Computed values

CTe2V2 (space group R-3m, rhombohedral) by r2SCAN+rVV10 → layer thickness d (between outermost atomic centres) 5.88 Å, lattice strain on going from bulk to free-standing monolayer 0.0 %, bulk layer spacing d 9.74 Å, shortest interlayer contact distance d_min 4.29 Å
Ca2BrCl3 (space group R-3m) by r2SCAN+rVV10 → layer thickness d (between outermost atomic centres) 3.29 Å, lattice strain on going from bulk to free-standing monolayer -0.7 %, bulk layer spacing d 5.83 Å, shortest interlayer contact distance d_min 3.73 Å
C7H3CdNO4 (space group P21/c, monoclinic) by r2SCAN+rVV10 → layer thickness d (between outermost atomic centres) 10.53 Å, bulk layer spacing d 9.87 Å, shortest interlayer contact distance d_min 2.00 Å
BrSbSrZn (space group R-3m, rhombohedral) by r2SCAN+rVV10 → layer thickness d (between outermost atomic centres) 10.91 Å, lattice strain on going from bulk to free-standing monolayer -0.3 %, bulk layer spacing d 13.73 Å, shortest interlayer contact distance d_min 3.89 Å
BSe (space group R-3m) by r2SCAN+rVV10 → layer thickness d (between outermost atomic centres) 3.52 Å, lattice strain on going from bulk to free-standing monolayer 0.0 %, bulk layer spacing d 7.08 Å, shortest interlayer contact distance d_min 4.02 Å
La[B(OH)4](SO4)·H2O (space group P-1, triclinic) by r2SCAN+rVV10 → layer thickness d (between outermost atomic centres) 8.71 Å, bulk layer spacing d 8.27 Å, shortest interlayer contact distance d_min 1.81 Å
MnTeSe (space group P3m1) by r2SCAN+rVV10 → layer thickness d (between outermost atomic centres) 3.00 Å, lattice strain on going from bulk to free-standing monolayer -2.7 %, bulk layer spacing d 5.79 Å, shortest interlayer contact distance d_min 3.61 Å
P2Se6Si (space group R3, rhombohedral) by r2SCAN+rVV10 → layer thickness d (between outermost atomic centres) 3.27 Å, lattice strain on going from bulk to free-standing monolayer 0.2 %, bulk layer spacing d 6.59 Å, shortest interlayer contact distance d_min 3.83 Å
Ba2GaPt (space group R3m, rhombohedral) by r2SCAN+rVV10 → layer thickness d (between outermost atomic centres) 4.04 Å, lattice strain on going from bulk to free-standing monolayer 1.5 %, bulk layer spacing d 8.58 Å, shortest interlayer contact distance d_min 5.05 Å
FeS4Ta2 (space group P-3m1, trigonal) by r2SCAN+rVV10 → layer thickness d (between outermost atomic centres) 9.34 Å, lattice strain on going from bulk to free-standing monolayer 0.0 %, bulk layer spacing d 12.30 Å, shortest interlayer contact distance d_min 3.52 Å
CMnSr (space group P4/nmm, tetragonal) by r2SCAN+rVV10 → layer thickness d (between outermost atomic centres) 5.31 Å, lattice strain on going from bulk to free-standing monolayer -0.6 %, bulk layer spacing d 9.01 Å, shortest interlayer contact distance d_min 4.40 Å
C2H3CuN4S (space group P21/c, monoclinic) by r2SCAN+rVV10 → layer thickness d (between outermost atomic centres) 9.01 Å, bulk layer spacing d 7.81 Å, shortest interlayer contact distance d_min 2.22 Å
Sn2SbTe (space group R3m) by r2SCAN+rVV10 → layer thickness d (between outermost atomic centres) 5.50 Å, lattice strain on going from bulk to free-standing monolayer -1.6 %, bulk layer spacing d 7.97 Å, shortest interlayer contact distance d_min 3.56 Å
Br3ClI3Nb3S (space group P3m1, trigonal) by r2SCAN+rVV10 → layer thickness d (between outermost atomic centres) 3.39 Å, lattice strain on going from bulk to free-standing monolayer 0.0 %, bulk layer spacing d 6.55 Å, shortest interlayer contact distance d_min 3.81 Å
I4LiMn (space group P2/m, monoclinic) by r2SCAN+U+rVV10 → layer thickness d (between outermost atomic centres) 3.38 Å, bulk layer spacing d 6.61 Å, shortest interlayer contact distance d_min 4.05 Å
ordered BiSb0.5As0.5 (space group R3m, rhombohedral) by r2SCAN+rVV10 → layer thickness d (between outermost atomic centres) 5.53 Å, lattice strain on going from bulk to free-standing monolayer -0.8 %, bulk layer spacing d 8.38 Å, shortest interlayer contact distance d_min 3.80 Å
Br7IZr3 (space group P3m1, trigonal) by r2SCAN+rVV10 → layer thickness d (between outermost atomic centres) 4.00 Å, lattice strain on going from bulk to free-standing monolayer 0.0 %, bulk layer spacing d 6.91 Å, shortest interlayer contact distance d_min 3.69 Å
silicon monotelluride (space group Cmc21, orthorhombic) by r2SCAN+rVV10 → layer thickness d (between outermost atomic centres) 4.43 Å, bulk layer spacing d 7.35 Å, shortest interlayer contact distance d_min 4.05 Å
NiFeTe (space group P-3m1) by r2SCAN+rVV10 → layer thickness d (between outermost atomic centres) 4.55 Å, lattice strain on going from bulk to free-standing monolayer 0.0 %, bulk layer spacing d 7.66 Å, shortest interlayer contact distance d_min 3.86 Å
Sn2Te3 (space group R-3m, rhombohedral) by r2SCAN+rVV10 → layer thickness d (between outermost atomic centres) 7.32 Å, lattice strain on going from bulk to free-standing monolayer -1.2 %, bulk layer spacing d 10.15 Å, shortest interlayer contact distance d_min 3.83 Å
C14H16CoO9 (space group P-1, triclinic) by r2SCAN+rVV10 → layer thickness d (between outermost atomic centres) 9.43 Å, bulk layer spacing d 5.14 Å, shortest interlayer contact distance d_min 1.79 Å
BaIrSr2 (space group Cm, monoclinic) by r2SCAN+rVV10 → layer thickness d (between outermost atomic centres) 3.23 Å, bulk layer spacing d 7.18 Å, shortest interlayer contact distance d_min 4.48 Å
I7Ta3 (space group Cmce, orthorhombic) by r2SCAN+rVV10 → layer thickness d (between outermost atomic centres) 6.69 Å, lattice strain on going from bulk to free-standing monolayer -0.4 %, bulk layer spacing d 7.29 Å, shortest interlayer contact distance d_min 3.89 Å
SrIn(BF4)F2 (space group P1) by r2SCAN+rVV10 → layer thickness d (between outermost atomic centres) 4.60 Å, bulk layer spacing d 6.96 Å, shortest interlayer contact distance d_min 2.90 Å